Simulation summary

| compound | space group | method | density [g/cm³] | energy above competing phases [meV/atom] | cohesive energy [eV/atom] |
|---|---|---|---|---|---|
| Cu2ScAlO4 | C2/c | r2SCAN | 4.86 | 46 | 5.75 |